First-principles data

Compound  Space group  Case  Functional  Remark  Result  measured
ZnCd2Mg3Se6  Cm, No. 8  -  PET-OMat-S (machine-learned potential)  -  bulk elastic modulus 46 GPa  -
ordered HgS0.2Se0.8  R3m, No. 160  -  PET-MAD-S 1.6 (machine-learned potential)  -  mean atomic volume 29.1 Å³/atom  -
Sn2CuZr  P4/nmm, No. 129  -  PBEsol  -  mean atomic volume 19.5 Å³/atom  -
(001) cristobalite-type GeO2 surface  P4_12_12, No. 92  5.5 Å film  PET-MAD-S 1.6 (machine-learned potential)  -  E_surf 1.69 J/m2  -
Cd2Hg2ZnTe5  R3m  (11-20) surface, 6.9 Å film  LDA  -  valence band maximum below the vacuum level 5.34 eV  -
Ga2InScO6  R3, No. 146  Cd incorporated on the Ga sublattice (CdGa) (site 1 of 2), 1 in 8  optB88-vdW  -  cell spin magnetic moment 1 Bohr magnetons; largest on-site spin moment 0.113 Bohr magnetons  -
(110) PbSi5 surface  C2/m, No. 12  11.6 Å film  PBE  -  theoretical band-gap energy 0.00 eV  -
MoTaN2  P3, No. 143  Sn incorporated on the Mo sublattice (SnMo) (site 2 of 3), 1 in 9  PBEsol  -  DOS near EF (about ±0.4 eV) 0.450 states/eV per atom  -
AlGa2As3  P3m1, No. 156  Te incorporated on the As sublattice (TeAs) (next to 3 Al and 1 Ga), 1 in 12  PBEsol  doubtful  substitutional energy 0.86 eV  -
ordered Hf0.25Zr0.75Mn2  P3m1, No. 156  -  PBEsol  -  ΔHf -0.25 eV atom⁻¹  -
Mg2CdO3  C2/m  (100) surface, 19.8 Å film  revPBE  -  electron affinity (EA) 2.49 eV  -
Ga2RuLi  -  (110) thin film, about 11 Å thick, with Ge for the outermost Ga  RPBE  -  DOS near EF (about ±0.2 eV) 0.545 states/eV per atom  -
(010) Al3CuHf2 surface  Cm, No. 8  8.6 Å film  PBEsol  -  mean nearest-neighbour (NN) spacing 2.593 Å; separation of the film's two opposite outermost atomic planes 6.801 Å; closest atom–atom distance 2.394 Å  -
(110) LiI surface  Fm-3m, No. 225  17.0 Å film  r2SCAN+D3(BJ)  -  valence band maximum below the vacuum level 6.19 eV  LiI (Fm-3m): ionisation energy = 7.3 eV (photoemission threshold)
PdPt3Si2  C222, No. 21  As incorporated on the Si sublattice (AsSi), 25% As  LDA  -  DOS near EF (about ±0.4 eV) 0.316 states/eV per atom  -
ordered Ge0.25Si0.75  P3m1, No. 156  neutral missing Si atom (VSi) (site 9 of 9), 36-atom cell, Si-rich  TPSS  doubtful: it includes the strain energy of another functional's geometry  formation energy 2.52 eV  -
ordered Hf0.5Ti0.5N  P4/mmm, No. 123  -  PET-MAD-S 1.6 (machine-learned potential)  -  mean atomic volume 10.7 Å³/atom  -
Nb2TaNaK2O9  Pm, No. 6  -  r²SCAN  doubtful  hole effective mass (harmonic mean over directions) 1.617 m_0  -
ThSbSe  P4/nmm, No. 129  neutral missing Sb atom (VSb), 24-atom cell  r2SCAN+SOC  -  DOS near EF (about ±0.4 eV) 0.496 states/eV per atom  -
Ta2NbWAl12  Pmmm  neutral Ta vacancy, 32-atom cell  r2SCAN+SOC  doubtful: the average over energy may be far from the value at the Fermi level itself, and can even change the other way  DOS near EF (about ±0.4 eV) 0.242 states/eV per atom  -
SnSi5C6  P31m, No. 157  -  HSE06  -  theoretical smallest direct gap 3.334 eV  -
PdPtGeSi  Pmn2_1, No. 31  Bi incorporated on the Si sublattice (BiSi), 25% Bi  WC  -  DOS near EF (about ±0.4 eV) 0.332 states/eV per atom  -
PbMg  Pmma, No. 51  -  PBEsol  -  mean atomic volume 25.2 Å³/atom  -
alpha-MnTe  -  -  PBE  not the ground state; doubtful  ΔHf -0.09 eV atom⁻¹  formation enthalpy = -26.6 kcal/mol (298 K, calorimetry)